Computed values

CH3CC* dissociation to CH2CC* + H* at the (111) surface of nickel was studied in optB88-vdW//rev-vdW-DF2 (remark: the same calculation in rev-vdW-DF2 missed its lab check), where its activation barrier from the adsorbed reactant equals 0.87 eV.

Within HSE06 hybrid DFT, Zn on the B site in cubic BAs (in the q = -1 charge state) is found to have a distance from Zn to As (the 4 nearest As) of 2.26 Å and a stretching force constant between Zn and As (the 4 nearest As) of 11.0 eV/Å².

*Al(CH3)2Cl2 → *Al(CH3)2Cl + *Cl on RuAl(100) (Al-terminated) was studied in r2SCAN+rVV10//rev-vdW-DF2 (remark: this method puts whole depositions too far uphill), where its reaction energy (each species adsorbed separately) equals -0.02 eV.

Within rev-vdW-DF2, cyclo[CCHCHCHCH] adsorbed on Al/Sc-terminated Al3Sc(111) precovered with 10.3 N per nm² (in-plane cell area 1.16 nm²) (remark: the surface itself rearranges; may include a further rebuilding of the surface) is found to have a shortest bond from adsorbate C to surface Al of 1.98 Å, a shortest bond from adsorbate C to surface Sc of 2.47 Å, a longest C-C bond length within the adsorbate of 1.45 Å and a longest C-H bond length within the adsorbate of 1.10 Å.

Within ωB97M-V//ωB97X-D3(BJ), gaseous CuS (name: copper monosulfide) is found to have a change in the cation's energy on relaxing from the neutral's geometry of 0.01 eV and a change in the anion's energy on relaxing from the neutral's geometry of -0.02 eV.

Within r2SCAN meta-GGA, Ca/Hf co-doped zinc-blende Al0.67Sc0.33N (2.08% Ca and 2.08% Hf, as fractions of cation sites) (fully relaxed, single Al30Sc16HfCaN48 SQS) (remark: not checked against measurements) is found to have an energy relative to the wurtzite phase of 120.8 meV per formula unit.

Within B2GP-PLYP-D3(BJ)//ωB97X-D3(BJ), the gas-phase dissociation RhCp(CO)2 → RhCp(CO) + CO (remark: not checked against measurements; a ground state's spin is unsure) is found to have a bond dissociation energy at 0 K of 2.53 eV.

An O atom (bonded to 1 In, 1 Ga and 2 Zn at 1.87 to 2.23 Å) in amorphous 1:1:4 indium-gallium-zinc oxide (defect-free, melt-quenched sample 3) was studied in HSE06 on r2SCAN geometries (remark: such values missed their lab check; a learned potential made the glass), where its quadrupole coupling C_Q of ¹⁷O equals 2.76 MHz.

Within r2SCAN+rVV10, the reaction [C4H10O3Si]H* + Ru(EtCp)2 → [C4H10O3Si]Ru(EtCp)* + EtCpH (Ru(EtCp)2 = bis(ethylcyclopentadienyl)ruthenium) at a full inhibitor layer of butyltrihydroxysilane (bound by Si(nBu)(OH)3 → SiC4H11O3* + ½ H2; 5.6 per nm²) on bare TiN(100) slab (A = 1.78 nm² per cell) (remark: not checked against measurements; from a constrained structure, not a true saddle) is found to have a transition-state energy (relative to the separated reactants) of 8.32 eV.

Within DFT (PBEsol), a 4-atom Cu cluster on bare α-MoO3(010) (lowest form found, unreacted with the surface) (remark: the same calculation in r2SCAN+rVV10 missed its lab check; may include a change of the surface itself) is found to have a binding energy per atom against isolated adatoms (positive if bound) of 0.13 eV, an energy per atom relative to the bulk metal of 0.95 eV, a binding energy per atom against free atoms (positive if bound) of 3.13 eV and an energy to split into adsorbed clusters of 2 and 2 atoms of -0.05 eV.

Within PBE0-D3(BJ)//ωB97X-D3(BJ), the gas-phase ion-pair formation e⁻ + pyrazole → C3H3N2⁺ (SMILES C1=C[N]N=C1) + H⁻ + e⁻ (remark: not checked against measurements) is found to have a thermochemical threshold energy at 0 K of 13.43 eV.

Within r2SCAN+rVV10 with PBEsol's Born charges and ε∞, Ba-substituted perovskite SrTiO3 (3 Ba on Sr sites per 4 formula units) (lowest arrangement found, (110) film at -2% biaxial strain, space group Pmm2, pseudocubic axes a ≤ b, single domain at 0 K and fixed strain) (remark: this method missed its lab check; for one orientation of the dopants; the cell is polar, so this may be a frozen ferroelectric's response; omits the quantum motion that keeps real SrTiO3 non-polar) is found to have a mean static permittivity of 91.6, a static permittivity normal to the film of 47.0, a static permittivity along a of 54.6, a static permittivity along b of 54.6 and a static permittivity along c of 166.